According to r²SCAN, iridium diffusion by exchange with a vacancy in cubic copper (Cu) (No. 225) (Cu-site substitutional–vacancy pair, vacancy also on the Cu site) (remark: this method missed its lab check on differences between solutes) has an activation energy of diffusion with equilibrium vacancies of 2.65 eV and an activation energy of diffusion at a fixed vacancy concentration of 1.49 eV.
At the LAK on r2SCAN geometries level, an O atom (bonded to 2 In and 1 Zn; to 3 In and 1 Zn without the defect; 2.78 Å from the defect) at interstitial H (charge -1; as H on metal; nearest metals In at 1.8 Å, In at 1.9 Å, Ga at 3.1 Å, Ga at 3.2 Å and Zn at 3.4 Å) in InGaZnO4 in the amorphous state (remark: such values missed their lab check; a learned potential made the glass; usually not the lowest form at this charge; includes a lasting rearrangement of the glass) shows a quadrupole coupling C_Q of ¹⁷O of 4.94 MHz.
According to LDA on r2SCAN+rVV10 geometries, free-standing HfO2(111) (cubic P-43m parent phase, thickness of 5 cation layers) (exchange of one O for 2 F on both faces, 2 per face per 44 Å² cell) (remark: not checked against measurements; the film left that phase as it relaxed, and what it became depends on the search) has an excess energy per surface area (mean of both faces, relative to the crystal and free HF and H2O at 0 K) of -0.204 J/m², an energy relative to the bulk monoclinic (P21/c) phase and free HF and H2O at 0 K of 71.1 meV per cation and a magnitude of the difference between its faces' vacuum levels of 0.00 eV.
According to LC-ωPBE-D3(BJ)/SMD//B3LYP-D4 with no outer waters and a literature proton hydration energy, the reaction [Ru(OH)(H2O)5]⁺(aq) ⇌ [Ru(OH)2(H2O)4](aq) + H⁺(aq) (remark: the same calculation in ωB97M-V/SMD missed its lab check; the method's mean absolute error on like measurements is 4.1 log units) has a pKa at 25 °C of 16.0.
According to RPBE//rev-vdW-DF2, the reaction CF4* → CF3* + F* on Rh(211) (remark: not checked against measurements) has a reaction energy (each species adsorbed separately) of -0.47 eV.
According to ωB97M-V//ωB97X-D3(BJ), the gas-phase dissociation 2-C4F8⁻ → CF3CFCF⁻ + CF3 (parent molecule: (E)-octafluoro-2-butene) (remark: not checked against measurements; the ion is twisted about the double bond) has a dissociation energy at 0 K of 2.52 eV.
At the rev-vdW-DF2 level, subsurface oxygen occupying an interstitial position in Si-terminated TaSi2(10-12) (weakest-bound of 5 O_ads per cell (4.9 nm⁻²) taken to its lowest-energy O_sub site ≤ 2.15 Å deep, the rest remaining O_ads) shows a height of O above the clean surface's top atoms of -0.29 Å, a distance from O to the nearest Si of 1.67 Å, a distance from O to the nearest Ta of 2.02 Å, a distance from O to the nearest other O of the layer of 2.32 Å and a Bader charge of O of -1.54 e.
At the ωB97M-V//ωB97X-D3(BJ) level, gaseous O2CH (name: the neutral radical of the formato ligand) (remark: not checked against measurements; spin-contaminated) shows a vertical ionization energy of 11.91 eV.
At the PBEsol level, the hcp Ru(0001) / Zr-terminated P6/mmm Zr4Al3(10-10) junction (bottom → top, 14:3 surface cells, ε_max = 2.3%, close-packed rows ∥) (remark: the same calculation in r2SCAN missed its lab check; an idealized interface; a lower structure may exist) shows a work of adhesion (between the lower Ru and the upper Zr4Al3) of 4.72 J/m².
According to r2SCAN+rVV10, the band of the rock of NH2 bonded to Si (4 modes per cell) at the reacting site before the step N-H* + HfCl4 → N-HfCl3* + HCl on Si(100)-(2×1) with 0.5 ML NH2 and 0.5 ML H (one of each on every dimer, NH2 all on one side of the row) (1.2 nm² surface cell) has a harmonic wavenumber (intensity-weighted mean) of 869 cm-1 and a harmonic wavenumber with D in place of H of 654 cm-1.
According to CCSD(T)//ωB97X-D3(BJ), the gas-phase protolysis ZrCl4 + N2H4 → Zr(NH2NH)Cl3 + HCl (remark: the same calculation in ωB97M-V missed its lab check on activation energies; the saddle lies below the separated products; its basis overbinds saddles with such heavy atoms, so the barrier is probably too low) has an activation enthalpy at 298 K (from separated reactants, singlet path) of 10.5 kJ/mol.
At the rev-vdW-DF2 level, Pd grown pseudomorphically on clean θ-TaN(0001) with Ta termination (remark: the same calculation in r2SCAN+rVV10 missed its lab check on wetting) shows an energy per atom to add monolayer 1 from the unstrained bulk metal (negative if it wets) of -1.25 eV, an energy per atom to add monolayer 2 from the unstrained bulk metal of 0.06 eV, an energy per atom to add monolayer 3 from the unstrained bulk metal of 0.19 eV, a change in surface energy from the first monolayer, against the bulk metal of -2.70 J/m² and a binding energy per atom of the first monolayer against free atoms (positive if bound) of 5.28 eV.
At the PBEsol on r2SCAN+rVV10 geometries level, anatase-type TiO2 with 3 Sc on the Ti sublattice and 1 Sc in interstitial positions per 16 formula units (most favorable arrangement found, P1 symmetry, no external stress, a ≤ b in the ideal anatase frame) (remark: not checked against measurements) shows a mean Born effective charge of Ti along a of 6.22 e, a mean Born effective charge of Ti along b of 5.88 e, a mean Born effective charge of Ti along c of 5.37 e, a mean Born effective charge of Sc along a of 4.26 e, a mean Born effective charge of Sc along b of 4.18 e and a mean Born effective charge of Sc along c of 3.97 e.
At the rev-vdW-DF2//r2SCAN+rVV10 level, the ligand transfer F* + AlCl3 → Cl* + AlFCl2, which hands Cl to a top Zn atom (originally bonded to 4 F and 1 O) on fluorinated wurtzite ZnO(10-10), with 11.9 F per nm² (1.34 nm² cell) (remark: not checked against measurements; a ligand has nearly transferred in the adsorbed state; the surface is metastable, as it has a lower form) shows an adsorption energy before reaction (negative if bound) of -1.61 eV.
At the HSE06 level, B on C's site next to O on C's site in 4H-SiC (P63mc) (4H polytype, charge 0, spin 1/2, on the hexagonal site of C and the quasi-cubic site of C, about Cs symmetry, nucleus: O with 3 Si at 1.81 to 1.88 Å, part of the defect, 2.63 Å from the atom with the most spin) shows a principal ¹⁷O hyperfine value (smallest in size) of -159 MHz, a principal ¹⁷O hyperfine value (middle in size) of -159 MHz, a principal ¹⁷O hyperfine value (largest in size) of -189 MHz and a core-polarization part of the isotropic ¹⁷O hyperfine coupling of 5.24 MHz.
At the B3LYP-D4/C-PCM with no outer waters level, aqueous [Pb(NH2OH)(H2O)5]²⁺ (distorted pentagonal pyramidal, singlet, ligand bound by 1 O on N, protonated at amine N; ligand, in any protonation state: hydroxylamine) shows a bond length from Pb to the ligand's O on N of 2.342 Å, a shortest bond length from Pb to water of 2.611 Å and a longest bond length from Pb to water of 2.831 Å.
At the PBEsol level, Mo-site Zr impurity at the screw dislocation (b = 1/2⟨111⟩) in cubic molybdenum (Mo) (No. 229) (dislocation with b = 1/2⟨111⟩ lying along ⟨111⟩, defect–image distance 8.1 Å along the line) (remark: the same calculation in r2SCAN missed its lab check in other metals) shows a binding energy to the dislocation (positive if they attract) of 0.12 eV.
According to LDA + Kubo-Greenwood on PBEsol geometries, boron atoms randomly occupying silicon lattice sites in orthorhombic titanium disilicide (TiSi2) (No. 70) (18% of Si sites, equivalent to 11.9 per 100 total lattice sites, no thermal vibrations, isotropic average) (remark: not checked against measurements) has a residual resistivity of 79.3 μΩ cm and a residual resistivity per defect concentration of 6.7 μΩ cm per % of sites.
At the r2SCAN+rVV10 level, pyridine adsorbed on bare β-Ga2O3(010) (molecular adsorbate, areal density 0.73 nm⁻²) (remark: the surface is metastable, as it has a lower form) shows a shortest bond from adsorbate N to surface Ga of 2.02 Å and a largest change in C-N bond length on adsorption of 0.018 Å.
According to r²SCAN, an O vacancy holding one H in amorphous In-Ga-Zn oxide (In:Ga:Zn = 3:1:2) (remark: a learned potential made the glass; not checked against measurements; the RPA puts such levels lower in energy; leaves out sites that trap nothing; some of its traps are shallow in r2SCAN, and may ionise in a larger cell) has a standard deviation over sites of the transition level (+1/-1) of 0.31 eV and a standard deviation over sites of the transition level (+1/-1, after any downhill hop at each charge) of 0.24 eV.
According to HSE06 + one-dimensional multiphonon theory, F on C's site in C (Fd-3m) (net spin 2 μB at charge -1 and 1 μB at charge -2) (remark: from an extrapolated curve; such values missed their lab check badly, and real capture can be far faster) has a direct multiphonon capture cross-section at 300 K (electron capture at charge -1) of 3.1e-19 cm², a direct multiphonon capture cross-section at 150 K (electron capture at charge -1) of 3.5e-20 cm², a direct multiphonon capture cross-section at 450 K (electron capture at charge -1) of 7.9e-19 cm², a direct multiphonon capture coefficient at 300 K (electron capture at charge -1) of 5.2e-12 cm³/s and an activation energy of the capture cross-section near 300 K (electron capture at charge -1) of 0.07 eV.
At the HSE06 at r2SCAN's lattice level, the magnesium-boron pair (MgSi–BSi) in α-quartz silicon(IV) oxide (No. 154) (charge 0, C1 symmetry, local vibrational mode: the highest of 4) (remark: its lab check passed, but had no case like this) shows a harmonic wavenumber of 1409 cm-1.
At the RPBE level, Ir(111) with a top layer of composition Ir0.75Zn0.25 (remark: the added element's arrangement is assumed) shows a work function of 5.04 eV.
At the HSE06 on r2SCAN geometries level, an O atom (bonded to 3 In; 2.73 Å from the defect) at an O vacancy holding two H (charge +2; as one H on metal and a hydroxyl; the missing O was bonded to 4 In; nearest metals In at 1.9 Å, In at 2.2 Å, In at 2.3 Å, In at 2.5 Å and In at 3.7 Å) in In2O3 in the amorphous state (remark: such values missed their lab check; a learned potential made the glass) shows a quadrupole coupling C_Q of ¹⁷O of 4.71 MHz.
According to rev-vdW-DF2, an ordered monolayer of the thiol C8H18S (R-SH → RS* + H*, R = octyl, H* on a surface anion) on adsorbate-free α-Al2O3(0001) (5.11 molecules/nm², 1 per cell) (remark: not checked against measurements) has a reaction energy per molecule (from the uncoated surface and the gas, negative if favourable) of -2.01 eV and a reaction energy per area (from the uncoated surface and the gas, negative if favourable) of -10.3 eV/nm².
According to PBEsol, the hydrogen interstitial (H_i) in zinc-blende gallium monoarsenide (defect charge of +1) (remark: from a small supercell, whose images affect the defect strongly; rough, as an atom is too loosely held to be harmonic) has an on-site force constant of H (softest direction) of 0.4 eV/Å², an on-site force constant of H (intermediate direction) of 0.4 eV/Å² and an on-site force constant of H (stiffest direction) of 14.8 eV/Å².
According to CCSD(T)//ωB97X-D3(BJ), electron-impact cracking of C2F5CN gas to CF2CN⁺ + CF3 + 2e⁻ (parent molecule: pentafluoropropionitrile) has a thermochemical threshold energy at 0 K of 13.28 eV.
According to ωB97M-V/SMD//B3LYP-D4 with no outer waters, aqueous [Co(C6H5O3)(H2O)4]⁺ (octahedral, quartet, ligand bound by 1 carbonyl O and 1 phenolic O; ligand, in any protonation state: maltolate) has a Wiberg bond order from Co to the ligand's phenolic O of 0.24, a Wiberg bond order from Co to the ligand's carbonyl O of 0.18, a lowest Wiberg bond order from Co to water of 0.14 and a highest Wiberg bond order from Co to water of 0.15.
According to HSE06 ΔSCF, a Si atom (bonded to 4 O at 1.61 to 1.66 Å; 1.6 Å into the amorphous SiO2 from the interface) in a stack of 4H-SiC(11-20) surface covered with nitrided SiO2 (remark: atoms' shifts narrowly missed their lab check; one small model of the interface; the frozen core made Si's shifts 12% too large in test molecules; includes this model's interface dipole) has a core-level Si 2p binding-energy shift (relative to the mean line inside the 4H-SiC) of 2.72 eV.
At the optB88-vdW//rev-vdW-DF2 level, the reaction Ti(N(CH3)2)* + H* → Ti* + HN(CH3)2* on Al-terminated Al3Ti(110) (remark: this method puts whole depositions too far uphill; the program warned about an electronic state) shows a reaction energy (each species adsorbed separately) of 0.58 eV.
At the r2SCAN with a full core hole level, an O atom (neighbours Ga at 1.94 Å (which has 4 O), Zn at 2.06 Å (5 O), In at 2.07 Å (6 O), In at 2.23 Å (5 O)) in amorphous In-Ga-Zn-O (In:Ga:Zn = 2:1:1) (quenched structure 4, no defects, broadening of 1 eV, energy axis shifted so the ZnO peak matches experiment) (remark: not checked against measurements; a learned potential made the glass) shows a peak cross-section of the O K-edge absorption (1st of 4 peaks) of 0.78 Mb, a peak cross-section of the O K-edge absorption (2nd of 4 peaks) of 0.82 Mb, a peak cross-section of the O K-edge absorption (3rd of 4 peaks) of 0.89 Mb and a peak cross-section of the O K-edge absorption (4th of 4 peaks) of 0.36 Mb.
At the r2SCAN+rVV10 level, the reaction Ru(chd)(CO)3 → Ru(chd)(CO)2* + CO (neutral ligand's displacement; chd = 1,3-cyclohexadiene) on β-Si3N4(0001) with 6.0 NH2 and 6.0 NH per nm² (1.50 nm² cell) shows a Ru-N distance at the transition state (a bond that the reaction forms) of 2.77 Å, a Ru-C distance at the transition state (a bond that the reaction breaks) of 2.68 Å and a lower bound on the transition state's imaginary frequency of 129 cm-1.